{"formula": "Pd3AuZn4", "sg": "P4/mmm", "xc": "DFT-r2SCAN", "Re εr at 633 nm wavelength": -10, "Im(ε) at 633 nm": 6.4}
{"formula": "K2CoF6", "sg": "Fm-3m, #225", "xc": "r²SCAN+U", "abs(CQ) for Co [MHz]": 150, "highest ν_NQR(Co) [MHz]": 32.2, "main component Vzz of the EFG tensor at F [×10²¹ V/m²]": 17.5, "asymmetry parameter of the electric field gradient at F": 0.15}
{"formula": "Sr6La3Cu3Ti3O20", "sg": "Cm, #8", "xc": "DFT-HSE06", "maximum absolute site-projected moment within Cu spheres [Bohr magnetons]": 1.00, "maximum absolute site-projected moment within O spheres [Bohr magnetons]": 0.16}
{"formula": "Mg6RhSb2", "sg": "P-62m, #189", "xc": "DFT-r2SCAN", "ε2 at 3 eV excluding the intraband (Drude) term": 11, "ε2 at 5 eV excluding the intraband (Drude) term": 7.4}